Simulation summary

Q: What does DFT (r2SCAN) give for La4O4Se3 (space group Amm2)?
A: The static dielectric constant κ is 23.7.